DFT results

Calculations on Rb3K3TeS2Se3 [R3] (uniaxial strain ε = +0.75% along [1-100]) with PET-OMat-S (machine-learned potential) (remark: without LO-TO splitting) yield a highest zone-center phonon of 347 cm-1. Calculations on MgIr2Ga intermetallic [P4/mmm] with DFT (r2SCAN) (remark: without LO-TO splitting) yield a highest zone-center phonon of 354 cm-1. With HISS, we obtain for AgCuF6 [R-3] (+2.4% biaxial strain in the (11-20) plane, other dimensions held) (remark: without LO-TO splitting) a highest zone-center phonon of 603 cm-1. With GFN1-xTB (tight binding), we obtain for ordered InP0.8Sb0.2 [Imm2] (remark: without LO-TO splitting) a highest zone-center phonon of 344 cm-1. Calculations on BaFe2Si2N [I4/mmm] with MACE-MPA-0 (machine-learned potential) (remark: without LO-TO splitting) yield a highest zone-center phonon of 691 cm-1. Calculations on Ti2CoAl3 intermetallic [R-3m] (at 2 GPa) with DFT (r2SCAN) (remark: without LO-TO splitting) yield a highest zone-center phonon of 561 cm-1. Calculations on the strontium gold antimonide SrAuSb [P-6m2] with PET-MAD-S 1.6 (machine-learned potential) (remark: without LO-TO splitting) yield a highest zone-center phonon of 152 cm-1. Calculations on BaIBr [Pnma] with DFT-PBEsol (remark: without LO-TO splitting) yield a highest zone-center phonon of 123 cm-1.